DFT results

We ran PBEsol ΔSCF on r²SCAN+rVV10 geometries on a surface Rh atom (bonded to H and 9 Rh; level with the adsorbate-free surface's top heavy atom; one of 2 alike) beside the adsorbed product of the step OMe* → H2C=O* + H* (earlier: OMe is adsorbed alone) on bare Rh(111) (coverage 1.01 per nm²) (remark: the product may have lower forms) and found that its E_B(Rh 3d5/2) (E_F = 0, calibrated to one experimental line) is 306.79 eV and its Rh 3d5/2 binding energy shift relative to the substrate peak is -0.43 eV.